When a metal-ferroelectric-metal stack of (111)-oriented Pca2_1 ZrO$_2$ and V(111) electrodes at zero bias (6 cation planes thick, bcc V strained to fit the film, abrupt single-domain model, polarization counted from cubic fluorite, planes counted from the interface that the polarization points away from) is calculated with r2SCAN+rVV10 (remark: not checked against measurements; an electrode reconstructed), the out-of-plane polar cation–anion displacement δ$_z$ in cation plane 1 is 0.18 Å, the out-of-plane polar cation–anion displacement δ$_z$ in cation plane 2 is 0.18 Å, the out-of-plane polar cation–anion displacement δ$_z$ in cation plane 3 is 0.18 Å, the out-of-plane polar cation–anion displacement δ$_z$ in cation plane 4 is 0.18 Å, the out-of-plane polar cation–anion displacement δ$_z$ in cation plane 5 is 0.17 Å and the out-of-plane polar cation–anion displacement δ$_z$ in cation plane 6 is 0.17 Å.

We ran r2SCAN on Br interstitial migration in C1 Ta1 (space group Fm-3m, no. 225) (at rest Br takes a site of C and pushes that atom out, at the highest saddle for diffusion in three dimensions, Br next to 4 C and 4 Ta) (remark: rough, from a coarse k-mesh) and found that its defect relaxation volume is 28.4 Å³.

We ran r2SCAN+rVV10 on the band of the bend of OH bonded to Si (mixed with the Si-O stretch of O bonded to Hf and Si; one mode per cell) at the reacting site after the step O-Hf(OMe)3* → O-HfH(OMe)2* + H2C=O (earlier: Hf(OMe)4 monomer binds at O-H and loses OMe as MeOH) on hydroxylated (101) face of α-cristobalite SiO$_2$ with 4.9 OH nm⁻² present as single silanols (1.6 nm² cell) (remark: not checked against measurements; the product may have lower forms) and found that its absolute IR intensity A per cell (E-field perpendicular to the surface) is 240 km/mol.

When the reactant complex of the gas-phase insertion MoHCp(CO)3 + SiCl2 → Mo(SiHCl2)Cp(CO)3 (singlet) is calculated with r2SCAN-D4//ωB97X-D3(BJ) (remark: not checked against measurements), the ΔH_298 with respect to the isolated reactants is -47.8 kJ mol⁻¹.